DFT results

According to r2SCAN, a Si dangling bond (backed by three N) with added NH2 near the interface of Si3N4 on the polar faces of Al0.25Ga0.75N (1.0 Å into the amorphous Si3N4 from interface 2, the N face, (000-1), of Al0.25Ga0.75N against Si3N4) (remark: one site in one model; the site was built around H, so may be tight; a lower structure may be missing; not checked against measurements) has a binding energy (positive if bound) relative to a free NH2 radical, charge 0 before and after of 4.27 eV, an E_b (positive = bound) vs. free NH2 radical, E_F = E_VBM of Al0.25Ga0.75N of 1.73 eV, an energy released on binding a free NH2 radical, Fermi level at the middle of the Al0.25Ga0.75N band gap of 3.18 eV and a binding energy (positive if bound) relative to a free NH2 radical, Fermi level at the CBM of Al0.25Ga0.75N of 4.27 eV. According to HISS, a Si dangling bond (backed by two C and one N) with added NH2 near the interface of nitrided SiO2 on 4H-SiC(11-20) (distance 0.7 Å from interface 1 into 4H-SiC) (remark: one site in one model; the site was built around H, so may be tight; a lower structure may be missing; its depth differs with its charge; not checked against measurements) has a binding energy (positive if bound) relative to a free NH2 radical, charge 0 before and after of 4.60 eV, a binding energy (positive if bound) relative to a free NH2 radical (Fermi level at the VBM of 4H-SiC) of 2.97 eV, a binding energy (positive if bound) relative to a free NH2 radical (Fermi level at mid-gap of 4H-SiC) of 4.60 eV and a binding energy (positive if bound) relative to a free NH2 radical (Fermi level at the CBM of 4H-SiC) of 4.15 eV.